DFT results

crystal & system & theory & remark & E$_{vac}$ − E$_{F}$ [eV] \\
\hline
HfReS2Se2 & sheet & GGA-PBEsol & doubtful & 5.71 \\